DFT results

## ferroelectric orthorhombic hafnium dioxide, Hf-site Mg adjacent to Hf-site Sc (MgHf–ScHf), charge 0, spin 1/2, about C1 symmetry, nucleus: Hf with 7 O at 2.03 to 2.26 Å, 4.61 Å from the atom with the most spin
DFT-HSE06 results
remark: a lower, rearranged state exists; the electron may be partly the host's own; the isotropic part lacks core polarization
¹⁷⁷Hf A-tensor eigenvalue of smallest magnitude: 2.80 MHz
hafnium-177 hyperfine interaction tensor eigenvalue with the middle absolute value: 2.88 MHz
¹⁷⁷Hf A-tensor eigenvalue of largest magnitude: 6.95 MHz